Simulation summary

Q: What does r2SCAN give for the (112) surface of LaB2C2 in P4/mbm?
A: The surface energy is 1.70 J/m^2.

Q: What does r2SCAN give for a (211)-oriented orthorhombic La₂S₅Zr surface in Pnma?
A: The surface energy is 0.74 J/m^2.

Task: estimate the r2SCAN result for the (01-15) surface of NbV2C2 in R-3m.
Answer: surface energy 2.03 J/m^2

Task: estimate the r2SCAN result for the (100) surface of MgIn5O8 in F-43m.
Answer: surface energy 0.72 J/m^2

Q: What does r2SCAN+rVV10 give for a (0001)-oriented trigonal Ga₂STe surface in P3m1?
A: The surface energy is 0.08 J/m^2.

Task: estimate the r2SCAN result for a (10-12)-oriented hexagonal AlC₃Ta₄ surface in P6₃/mmc.
Answer: surface energy 2.44 J/m^2

Task: estimate the r2SCAN+rVV10 result for a (301)-oriented tetragonal Bi₂In₅Te surface in I4/mcm.
Answer: surface energy 0.46 J/m^2

Q: What does r2SCAN give for a (130)-oriented orthorhombic BaGaLaO₄ surface in Cmc2₁?
A: The surface energy is 0.89 J/m^2.